We ran r²SCAN-D4//ωB97X-D3(BJ) on the gas-phase ion-pair formation e⁻ + MoCl5(py) → MoCl5⁻ + pyridine⁺ + e⁻ (py: pyridine) (remark: not checked against measurements) and found that its thermochemical threshold energy at 0 K is 6.04 eV. We ran ωB97M-V//ωB97X-D3(BJ) on the gas-phase dissociative ionization e⁻ + Y(NEtMe)2(OH) → Y(NEtMe)2⁺ (rearranged) + OH + 2 e⁻ (remark: not checked against measurements) and found that its thermochemical threshold energy at 0 K is 10.26 eV. When the gas-phase ion-pair formation e⁻ + Cr(CO)4(SMe2) → Cr(CO)4⁻ + Me2S⁺ + e⁻ is calculated with PBE0-D3(BJ)//ωB97X-D3(BJ) (remark: not checked against measurements), the thermochemical threshold energy at 0 K is 8.20 eV. When the gas-phase dissociative electron attachment e⁻ + Hf(SiH3)(NMe2)3 → Hf(NMe2)3 + SiH3⁻ is calculated with ωB97M-V//ωB97X-D3(BJ) (remark: not checked against measurements), the thermochemical threshold energy at 0 K is 1.75 eV. When the gas-phase dissociative ionization e⁻ + SeMe(NEt2) → Se(NEt2) + CH3⁺ + 2 e⁻ is calculated with r²SCAN-D4//ωB97X-D3(BJ) (remark: not checked against measurements), the thermochemical threshold energy at 0 K is 12.09 eV. When the gas-phase dissociative electron attachment e⁻ + BMe3(PMe3) → BMe2(PMe3)⁻ + CH3 is calculated with r²SCAN-D4//ωB97X-D3(BJ) (remark: not checked against measurements), the thermochemical threshold energy at 0 K is 3.61 eV. We ran PBE0-D3(BJ)//ωB97X-D3(BJ) on the gas-phase dissociative electron attachment e⁻ + SbCl2(NEt2) → SbCl(NEt2) + Cl⁻ (remark: not checked against measurements) and found that its thermochemical threshold energy at 0 K is -0.04 eV. When the gas-phase ion-pair formation e⁻ + CoCp(CO)(NMe3) → CoCp(CO)⁻ + NMe3⁺ + e⁻ is calculated with B2GP-PLYP-D3(BJ)//ωB97X-D3(BJ) (remark: not checked against measurements; a ground state's spin is unsure; spin-contaminated), the thermochemical threshold energy at 0 K is 7.33 eV. We ran ωB97M-V//ωB97X-D3(BJ) on the gas-phase dissociative electron attachment e⁻ + CoH(iPr-amd) → CoH⁻ + iPr-amd (iPr-amd: N,N'-diisopropylacetamidinato) (remark: not checked against measurements; a ground state's spin is unsure) and found that its thermochemical threshold energy at 0 K is 3.03 eV. We ran PBE0-D3(BJ)//ωB97X-D3(BJ) on the gas-phase dissociative ionization e⁻ + SnCl(NMe2)2 → SnCl(NMe2) + NMe2⁺ (rearranged) + 2 e⁻ (remark: not checked against measurements) and found that its thermochemical threshold energy at 0 K is 6.59 eV. We ran ωB97M-V//ωB97X-D3(BJ) on the gas-phase dissociative ionization e⁻ + Co(CO)(NO)(NMe3) → Co(CO)(NMe3) + NO⁺ + 2 e⁻ (remark: not checked against measurements; spin-contaminated) and found that its thermochemical threshold energy at 0 K is 10.96 eV. We ran ωB97M-V//ωB97X-D3(BJ) on the gas-phase ion-pair formation e⁻ + VHEt3 → VEt3⁺ (rearranged) + H⁻ + e⁻ (remark: not checked against measurements) and found that its thermochemical threshold energy at 0 K is 7.70 eV. When the gas-phase dissociative ionization e⁻ + AlCl2(dmae) → AlCl2 + dmae⁺ (rearranged) + 2 e⁻ (dmae: 2-dimethylaminoethoxo) is calculated with CCSD(T)//ωB97X-D3(BJ) (remark: not checked against measurements), the thermochemical threshold energy at 0 K is 10.91 eV. When the neutral Cl-loss channel leading to the loose ion–neutral complex [CoCl·THF]⁻ in gas-phase DEA to CoCl2·THF (thf: tetrahydrofuran) is calculated with ωB97M-V//ωB97X-D3(BJ) (remark: not checked against measurements), the thermochemical threshold energy at 0 K is 3.49 eV. We ran r²SCAN-D4//ωB97X-D3(BJ) on the gas-phase dissociative ionization of the MoCl5–tetrahydrofuran complex to the THF radical cation, neutral MoCl5 and 2 electrons (thf: tetrahydrofuran) (remark: not checked against measurements) and found that its thermochemical threshold energy at 0 K is 9.79 eV. When the gas-phase dissociative ionization e⁻ + Si(nBu)Cl3 → SiCl3 + nBu⁺ (rearranged) + 2 e⁻ is calculated with CCSD(T)//ωB97X-D3(BJ) (remark: not checked against measurements), the thermochemical threshold energy at 0 K is 11.09 eV.